Computed values

Within r²SCAN, monoclinic In₂ScAlO₆ [No. 8] (remark: doubtful: it includes the strain energy of another functional's geometry) is found to have an energy of mixing from InScO3 and InAlO3 in the C2/m structure of 37.96 meV/atom.